Calculated properties

the reaction MoCp2Cl2* → Mo(cyclo[CCHCHCHCH])CpCl2* + H* on Mo(110) precovered with 5.7 CH3 per nm², 1.75 nm² cell | r2SCAN+rVV10//rev-vdW-DF2 (remark: the same calculation in rev-vdW-DF2 missed its lab check on clean surfaces' barriers; any barrier to entering the layer is left out) | Ea,app (from the gas-phase reactant) -1.15 eV
5L MoS2 (AbA BcB AbA BcB CaC), stacking listed bottom to top, anions in uppercase | optB86b-vdW (remark: not checked against measurements; this method probably binds layers somewhat too strongly) | per-interface interlayer cohesive energy 25.23 meV/Å²
reaction Rh(Cp)* → Rh(cyclo[CCHCHCHCH])* + H* on Si-terminated MnP-type RhSi(011) (axes b < a < c) precovered with 15.2 Si per nm², slab cell with a surface area of 1.58 nm² | optB88-vdW//rev-vdW-DF2 (remark: this method puts whole depositions too far uphill; the surface itself rearranges; an adsorbed state may be short-lived) | ΔE of reaction with adsorbates at infinite separation -0.58 eV
the aqueous equilibrium [TiO(C3H4O4)(H2O)4]²⁺ ⇌ [TiO(C3H3O4)(H2O)3]⁺ + H2O + H⁺, ligand, in any protonation state: malonate | ωB97M-V/SMD//B3LYP-D4 with 12 explicit outer waters plus a DLPNO-CCSD(T) correction found without them (remark: the same calculation in ωB97M-V/SMD missed its lab check; the method's mean absolute error on like measurements is 1.9 log units) | pKa (25 °C) -3.9
beta-Ga2O3, complex of an aluminum-on-gallium substitution and a magnesium-on-gallium substitution, charge +1, spin 1, on the Ga site with 6 O at a mean 2.00 Å and the Ga site with 6 O at a mean 2.00 Å, about C1 symmetry, nucleus: O with 2 Ga at 1.92 to 2.11 Å and 1 Mg at 2.14 Å, with the most spin | r2SCAN on HSE06 geometries (remark: in a test radical the isotropic part was over 25% off the all-electron value) | isotropic hyperfine interaction with the oxygen-17 nucleus -46.8 MHz | anisotropic ¹⁷O hyperfine coupling constant b (A∥ = a + 2b) -56.6 MHz
amorphous Ga-Zn oxide (Ga:Zn = 2:1), O atom (neighbours Ga at 1.82 Å (which has 4 O), Ga at 1.85 Å (4 O), Zn at 2.07 Å (5 O); 2.41 Å from the defect) at an O vacancy with one H 2.2 Å away (charge -1; as H on metal; the missing O was bonded to 2 Ga and 1 Zn; the metals nearest to the vacant site are Ga at 1.2 Å, Zn at 1.9 Å, Ga at 2.4 Å, Ga at 2.7 Å and Zn at 3.1 Å) | LAK on r2SCAN geometries (remark: such values missed their lab check; a learned potential made the glass; metals trap two of the electrons) | nuclear quadrupole coupling constant C_Q of ¹⁷O 5.04 MHz | EFG tensor asymmetry 0.35
AlN, interstitial cobalt atom, orientation-averaged, defect charge +1, spin moment 2 μB, concentration 1·10²⁰ cm⁻³, neglecting scattering by free electrons and holes | HSE06 (partly with r2SCAN force constants) + T-matrix and Boltzmann transport (remark: the same calculation in r2SCAN missed its lab check on dopants that give free carriers; the defect's scattering is probably a little low; leaves out scattering by the defect's spin or reorientation) | κL (300 K, massless defect, IFC perturbation only) 239 W/(m·K)
alpha-cristobalite SiO2 (101) surface carrying 4.9 × 10¹⁴ single silanols/cm², band of the torsion of OH bonded to Hf (one mode per cell) at the reacting site before the step Hf-O-H* + HfCl4 → Hf-O-HfCl3* + HCl (earlier: HfCl4 binds at O-H and loses Cl as HCl, then H2O replaces the grafted group's Cl with OH, releasing HCl (three times)), 1.6 nm² per periodic cell | DFT-PBEsol (remark: not checked against measurements; less sure, as it couples to atoms that were held; rough, from few k-points) | sum of the two in-plane components of the infrared intensity per cell 10 km/mol